Formula; Space group; Functional; Phonon-limited in-plane resistivity ρab at 300 K [μΩ-cm]; c-axis resistivity due to electron-phonon scattering at 300 K [μΩ-cm]; Dimensionless electron–phonon coupling λel-ph; Electron mean free path at 300 K [nm]
TaTi2W3; P4/mmm, tetragonal; r²SCAN; 22.68; 28.88; 1.217; 2.487